With DFT (PBE), we obtain for aluminum tantalate (AlTaO$_{4}$) (space group C2/m) a formation energy per atom of -3.0 eV atom⁻¹.
Calculations on the InGaPSb (11-20) surface (space group P3m1) (4.2-Å-thick slab) with DFT-LDA yield an E$_{vac}$ − E$_{VBM}$ of 5.5 eV.
With DFT (PBE), we obtain for the chalcopyrite cadmium germanium arsenide (110) surface (8.4-Å-thick slab) (remark: doubtful: it includes the strain energy of another functional's geometry) a specific surface energy of 0.4 J/m2.
With DFT (PBE), we obtain for MgCdZnO$_{3}$ (space group P3m1) a G$_{H}$ of 58.02 GPa, a Young's modulus (Voigt–Reuss–Hill average) of 153.5 GPa, a stiffness matrix element C11 of 228.4 GPa, a stiffness matrix element C12 of 106.1 GPa and a stiffness matrix element C13 of 91.71 GPa.
Calculations on the Cd$_{2}$HgSeTe$_{2}$ (11-20) surface (space group P3m1) (4.5-Å-thick slab) with HSE06 hybrid DFT yield an E$_{vac}$ − E$_{VBM}$ of 5.8 eV.
With DFT-LDA, we obtain for the Fe$_{2}$SbAsS$_{2}$ (010) surface (space group Pc) (11.6-Å-thick slab) (remark: doubtful) an E$_{vac}$ − E$_{VBM}$ of 4.9 eV.
Calculations on TaMnSi$_{4}$ (space group C2/m) with PET-OMat-S (machine-learned potential) yield a minimum optical phonon frequency ω$_{min}$ at the Γ point (imaginary modes negative) of 183.2 cm⁻¹.
Calculations on wolframite-type scandium tantalate (space group P2/c) with r2SCAN+D3(BJ) yield a calculated energy band gap of 4.7 eV.
Calculations on the (001) surface of rock-salt ZnO (space group Fm-3m) (10.8 Å film) with PBEsol+D3 yield an E$_{vac}$ − E$_{VBM}$ of 4.8 eV. Measurements on ZnO (P63mc) find an ionisation energy of 7.3 eV (n-type, photoelectric emission).
With PET-OMat-S (machine-learned potential), we obtain for lonsdaleite (carbon) (space group P6$_{3}$/mmc) a G$_{H}$ of 518.6 GPa, a Young's modulus (Voigt–Reuss–Hill average) of 1107 GPa, a stiffness matrix element C11 of 1162 GPa, a stiffness matrix element C12 of 125.2 GPa, a stiffness matrix element C13 of -3.31 GPa and a stiffness matrix element C33 of 1278 GPa. When C (diamond, Fd-3m) is measured, the shear modulus is 535.7 GPa (isotropic polycrystal average) and the Young's modulus is 1143 GPa (CVD).
Calculations on neutral interstitial Ga (Ga$_\text{i}$) in In$_{2}$Ga$_{2}$Se$_{3}$Te (space group R3m) (relative to the pure elements, supercell of 32 atoms) with r2SCAN+D3(BJ) yield an E$_{form}$ of 1.5 eV.
Calculations on a (100) film of ZrO2 (about 8 Å thick, with Se for the outermost O) with HSE06@PBE yield an E$_{vac}$ − E$_{VBM}$ of 6.9 eV.